crystal & space group & method & remark & result \\
\hline
ordered Sn0.25Si0.75Se2 & C2, No. 5 & MACE-MPA-0 (machine-learned potential) & - & G_Hill 12.00 GPa; Hill-averaged Young's modulus 29.83 GPa; maximum phonon frequency at Γ (simulation cell) 392.3 cm^-1; Hill-averaged Poisson ratio 0.243; longitudinal acoustic velocity (polycrystalline average) 2.977 km/s; vt (polycrystal) 1.734 km/s \\
Mn2Rh6B & Fm-3m & PET-OMat-S (machine-learned potential) & - & G_Hill 80.25 GPa; Hill-averaged Young's modulus 214.3 GPa; elastic tensor component C11 331.1 GPa; elastic tensor component C12 159.1 GPa; elastic tensor component C44 76.61 GPa; Hill-averaged Poisson ratio 0.335 \\
Pb2HgSnTe2Se2 & P2/m, No. 10 & PET-MAD-S 1.6 (machine-learned potential) & - & G_Hill 17.97 GPa; Hill-averaged Young's modulus 47.39 GPa; maximum phonon frequency at Γ (simulation cell) 123.2 cm^-1; Hill-averaged Poisson ratio 0.319; longitudinal acoustic velocity (polycrystalline average) 2.935 km/s; vt (polycrystal) 1.514 km/s \\
Mg2Ge2P3Sb & C2, No. 5 & SevenNet-l3i5 (machine-learned potential) & - & G_Hill 20.31 GPa; Hill-averaged Young's modulus 54.34 GPa; maximum phonon frequency at Γ (simulation cell) 349.1 cm^-1; Hill-averaged Poisson ratio 0.337; longitudinal acoustic velocity (polycrystalline average) 4.913 km/s; vt (polycrystal) 2.434 km/s \\
ScRhAu2 & I-4m2, No. 119 & PET-OMat-S (machine-learned potential) & - & G_Hill 52.35 GPa; Hill-averaged Young's modulus 140.0 GPa; elastic tensor component C11 186.3 GPa; elastic tensor component C12 125.4 GPa; elastic tensor component C13 117.7 GPa; elastic tensor component C33 197.3 GPa \\
Au2Ag3 & C2/m, No. 12 & EAM (force field) & - & G_Hill 34.20 GPa; Hill-averaged Young's modulus 94.25 GPa; Hill-averaged Poisson ratio 0.378; longitudinal acoustic velocity (polycrystalline average) 3.504 km/s; vt (polycrystal) 1.551 km/s; ΘD (elastic) 203.6 K \\
CsKCdPbO4 & P2/m, No. 10 & DFT-r2SCAN & - & G_Hill 32.69 GPa; Hill-averaged Young's modulus 86.24 GPa; ΔE_mix vs. P2/m K2CdPbO4 and P2/m Cs2CdPbO4 42.17 meV atom⁻¹; Hill-averaged Poisson ratio 0.319; longitudinal acoustic velocity (polycrystalline average) 4.275 km/s; vt (polycrystal) 2.204 km/s \\
Cs2MgFeH6 & P-3m1, No. 164 & DFT-PBEsol & - & G_Hill 12.40 GPa; Hill-averaged Young's modulus 31.17 GPa; elastic tensor component C11 34.53 GPa; elastic tensor component C12 14.92 GPa; elastic tensor component C13 -0.68 GPa; elastic tensor component C33 108.2 GPa \\
Hf5Mn4Ga & P4/mmm, No. 123 & MACE-MPA-0 (machine-learned potential) & - & G_Hill 63.90 GPa; Hill-averaged Young's modulus 164.3 GPa; elastic tensor component C11 221.5 GPa; elastic tensor component C12 67.03 GPa; elastic tensor component C13 98.47 GPa; elastic tensor component C33 180.7 GPa \\
Cu2CdSiSe4 & Aem2 & PET-MAD-S 1.6 (machine-learned potential) & - & G_Hill 19.21 GPa; Hill-averaged Young's modulus 51.79 GPa; maximum phonon frequency at Γ (simulation cell) 409.3 cm^-1; Hill-averaged Poisson ratio 0.348; longitudinal acoustic velocity (polycrystalline average) 3.946 km/s; vt (polycrystal) 1.904 km/s \\
InGaAl2BSb5 & Cm, No. 8 & PET-MAD-S 1.6 (machine-learned potential) & - & G_Hill 31.51 GPa; Hill-averaged Young's modulus 79.33 GPa; maximum phonon frequency at Γ (simulation cell) 512.7 cm^-1; ΔE_mix vs. Cm InGaAl3Sb5 and Cm InGaB3Sb5 37.89 meV atom⁻¹; Hill-averaged Poisson ratio 0.259; empirical-model Hv 4.758 GPa \\
ordered GeTe1.5S0.5 & C2, No. 5 & MACE-MPA-0 (machine-learned potential) & doubtful: it relaxed to a cell whose proportions differ from the given one's by over 8% & G_Hill 8.09 GPa; Hill-averaged Young's modulus 20.97 GPa; maximum phonon frequency at Γ (simulation cell) 330.4 cm^-1; ΔE_mix vs. I-42d GeS2 and I-42d GeTe2 0.416 meV atom⁻¹; Hill-averaged Poisson ratio 0.296; longitudinal acoustic velocity (polycrystalline average) 2.445 km/s \\
Sr6AlGa3As8 & P1, No. 1 & PET-OMAD-S+D3(BJ) (machine-learned potential) & - & G_Hill 28.23 GPa; Hill-averaged Young's modulus 71.17 GPa; maximum phonon frequency at Γ (simulation cell) 339.5 cm^-1; ΔE_mix vs. C2/c Sr3Ga2As4 and C2/c Sr3Al2As4 -0.427 meV atom⁻¹; Hill-averaged Poisson ratio 0.261; longitudinal acoustic velocity (polycrystalline average) 4.181 km/s \\
Ti8MoWRh6 & I4/mmm, No. 139 & PET-MAD-S 1.6 (machine-learned potential) & - & G_Hill 48.80 GPa; Hill-averaged Young's modulus 133.1 GPa; maximum phonon frequency at Γ (simulation cell) 285.8 cm^-1; ΔE_mix vs. P4/mmm Ti4MoRh3 and P4/mmm Ti4WRh3 1.849 meV atom⁻¹; Hill-averaged Poisson ratio 0.364; longitudinal acoustic velocity (polycrystalline average) 5.084 km/s \\
PdRh4Pt3Ag4 & Cm & MACE-MPA-0 (machine-learned potential) & - & G_Hill 59.96 GPa; Hill-averaged Young's modulus 160.2 GPa; maximum phonon frequency at Γ (simulation cell) 200.2 cm^-1; ΔE_mix vs. P2/m RhPtAg and P2/m PdRhAg -3.364 meV atom⁻¹; Hill-averaged Poisson ratio 0.336; longitudinal acoustic velocity (polycrystalline average) 4.242 km/s \\
Sc2AgAuAl2 & P3 & PET-OMAD-S (machine-learned potential) & - & G_Hill 39.52 GPa; Hill-averaged Young's modulus 104.5 GPa; maximum phonon frequency at Γ (simulation cell) 291.9 cm^-1; Hill-averaged Poisson ratio 0.322; longitudinal acoustic velocity (polycrystalline average) 4.686 km/s; vt (polycrystal) 2.403 km/s \\
NaLiTe & P4/nmm, No. 129 & DFT-PBEsol & - & G_Hill 15.01 GPa; Hill-averaged Young's modulus 37.51 GPa; elastic tensor component C11 52.30 GPa; elastic tensor component C12 6.87 GPa; elastic tensor component C13 16.05 GPa \\
Hf4NbN4 & I4/m, No. 87 & MACE-MPA-0 (machine-learned potential) & - & G_Hill 114.5 GPa; Hill-averaged Young's modulus 297.7 GPa; elastic tensor component C11 380.6 GPa; elastic tensor component C12 196.6 GPa; elastic tensor component C13 149.1 GPa; elastic tensor component C33 483.7 GPa \\
K2HgGeSe4 & I-42m, No. 121 & DFT-PBEsol & - & G_Hill 11.05 GPa; Hill-averaged Young's modulus 28.58 GPa; elastic tensor component C11 38.54 GPa; elastic tensor component C12 13.90 GPa; elastic tensor component C13 9.60 GPa \\
Nb2RuSi2 & P4/mbm & PET-MAD-S 1.6 (machine-learned potential) & - & G_Hill 113.8 GPa; Hill-averaged Young's modulus 285.8 GPa; elastic tensor component C11 369.9 GPa; elastic tensor component C12 171.8 GPa; elastic tensor component C13 92.67 GPa; elastic tensor component C33 319.3 GPa \\
Y2Ni2Cu3 & C2/m, No. 12 & SevenNet-l3i5 (machine-learned potential) & - & G_Hill 25.18 GPa; Hill-averaged Young's modulus 68.73 GPa; Hill-averaged Poisson ratio 0.365; longitudinal acoustic velocity (polycrystalline average) 4.100 km/s; vt (polycrystal) 1.891 km/s; ΘD (elastic) 249.8 K \\
LiMgCl2Br & P2_1/m, No. 11 & DFT-PBEsol & - & G_Hill 11.25 GPa; Hill-averaged Young's modulus 28.42 GPa; Hill-averaged Poisson ratio 0.263; longitudinal acoustic velocity (polycrystalline average) 3.568 km/s; vt (polycrystal) 2.024 km/s \\
Cd4ZnHgS4Se2 & Cm, No. 8 & Stillinger-Weber (force field) & - & G_Hill 34.75 GPa; Hill-averaged Young's modulus 87.96 GPa; maximum phonon frequency at Γ (simulation cell) 419.4 cm^-1; ΔE_mix vs. Cmc21 Cd2HgS2Se and Cmc21 Cd2ZnS2Se 2.659 meV atom⁻¹; Hill-averaged Poisson ratio 0.266; longitudinal acoustic velocity (polycrystalline average) 4.427 km/s \\
SnPb3Se4 & C2/m & GFN1-xTB (tight binding) & - & G_Hill 16.43 GPa; Hill-averaged Young's modulus 41.84 GPa; Hill-averaged Poisson ratio 0.274 \\
Ca6TiO8 & Fm-3m, No. 225 & DFT-PBEsol & - & G_Hill 75.97 GPa; Hill-averaged Young's modulus 186.4 GPa; elastic tensor component C11 219.8 GPa; elastic tensor component C12 60.62 GPa \\
Nb4AuAlC2 & P-6m2, No. 187 & PET-OMat-S (machine-learned potential) & - & G_Hill 81.56 GPa; Hill-averaged Young's modulus 211.0 GPa; elastic tensor component C11 276.2 GPa; elastic tensor component C12 94.82 GPa; elastic tensor component C13 131.0 GPa; elastic tensor component C33 267.3 GPa \\
Ti6Co5Ni3Zn2 & Pm, No. 6 & MACE-MPA-0 (machine-learned potential) & - & G_Hill 47.68 GPa; Hill-averaged Young's modulus 130.3 GPa; maximum phonon frequency at Γ (simulation cell) 302.0 cm^-1; ΔE_mix vs. R-3m Ti3Co4Zn and R-3m Ti3Ni4Zn -0.273 meV atom⁻¹; Hill-averaged Poisson ratio 0.367; longitudinal acoustic velocity (polycrystalline average) 5.641 km/s \\
AgCuAlInTe4 & I-4 & SOGGA & - & G_Hill 18.60 GPa; Hill-averaged Young's modulus 49.95 GPa; ΔE_mix vs. I-42m AgCuAl2Te4 and I-42m AgCuIn2Te4 -2.400 meV atom⁻¹; Hill-averaged Poisson ratio 0.343; longitudinal acoustic velocity (polycrystalline average) 3.652 km/s; vt (polycrystal) 1.787 km/s \\
SrCaSn6 & R-3m & PET-MAD-S 1.6 (machine-learned potential) & - & G_Hill 15.00 GPa; Hill-averaged Young's modulus 39.18 GPa; elastic tensor component C11 59.80 GPa; elastic tensor component C12 22.10 GPa; elastic tensor component C13 24.01 GPa; elastic tensor component C33 45.06 GPa \\
Li4BaBiSb & P2/m, No. 10 & PET-OMAD-S+D3(BJ) (machine-learned potential) & - & G_Hill 23.50 GPa; Hill-averaged Young's modulus 56.00 GPa; maximum phonon frequency at Γ (simulation cell) 404.6 cm^-1; ΔE_mix vs. R-3m Li4BaBi2 and R-3m Li4BaSb2 0.600 meV atom⁻¹; Hill-averaged Poisson ratio 0.192; longitudinal acoustic velocity (polycrystalline average) 3.464 km/s \\
ZrNi6Si4 & P-6m2, No. 187 & DFT-HSE06 & - & G_Hill 90.91 GPa; Hill-averaged Young's modulus 237.4 GPa; elastic tensor component C11 306.4 GPa; elastic tensor component C12 156.5 GPa; elastic tensor component C13 144.8 GPa; elastic tensor component C33 330.3 GPa \\
ordered Ba0.5Ca0.5As & P-6m2, No. 187 & BEEF-vdW & - & G_Hill 22.42 GPa; Hill-averaged Young's modulus 56.01 GPa; elastic tensor component C11 66.82 GPa; elastic tensor component C12 28.23 GPa; elastic tensor component C13 18.47 GPa; elastic tensor component C33 70.85 GPa \\